| Compound | Space group | Functional | Result |
|---|---|---|---|
| Tl2CdCoF6 | R-3m | HSE06 | calculated energy band gap 4.0 eV |
| LaNi5Sn2 | Immm | r2SCAN | calculated SOC-corrected band gap 0.00 eV |
| KTl2BSe3 | P21/m | r2SCAN+rVV10 | cell volume per atom 27 Å3/atom |
| C9H9ClN2O2 | P-1 | r2SCAN+rVV10 | electron effective mass m* 3.40 m_e |
| Mg5ZrRh6 | Cmmm | r2SCAN | width of the photon-energy range with hyperbolic dispersion 0.00 eV; mean imaginary part of the interband dielectric function from 800 to 2500 nm 29 |
| Sc3Ni | Immm | r2SCAN | L* 74; redness (a*) 0.00; CIELAB b* (+ yellow, − blue) 2; CIELAB chroma C* 2 |
| Sc3CS2 | Immm | r2SCAN | Bader partial charge averaged over Sc sites 1.72 e; Bader partial charge averaged over C sites -2.21 e; Bader partial charge averaged over S sites -1.48 e |
| CsI2 | C2/m | r2SCAN + SOC | magnitude of the valence-band spin splitting 0.00 meV; coefficient α of the SOC-induced valence-band spin splitting 0.00 eV Å; conduction-electron spin splitting 0.00 meV; conduction band spin splitting parameter α_c 0.00 eV Å |